Simulation summary

InGaZnO4 (amorphous, low density, 4.75 g/cm³), Zn atom (bonded to 3 O; to 4 O without the defect; 3.85 Å from the defect) at an O vacancy (charge 0; the missing O was bonded to 1 In and 3 Zn; nearest metals Zn at 1.6 Å, In at 1.6 Å, Zn at 2.3 Å, Zn at 3.0 Å and Zn at 3.1 Å)
functional: LAK on r2SCAN geometries
remark: such values missed their lab check; a learned potential made the glass; includes a lasting rearrangement of the glass
⁶⁷Zn C_Q: 62.4 MHz